Calculated properties

Q: What does hybrid DFT (HSE06) give for the Si_Al defect in zinc blende AlAs [No. 216] (in the q = +1 charge state)?
A: The shortest Si–As distance around Si (×4) is 2.39 angstrom and the Si–As bond-stretching force constant (4 nearest As neighbours) is 6.6 eV/Å².